DFT results

Calculations on ordered CdSe0.25S0.75 (Amm2, no. 38) with WC (remark: doubtful: it includes the strain energy of another functional's geometry) yield an E_mix (ref. CdS and CdSe, both P42/mnm) of 4.615 meV atom⁻¹.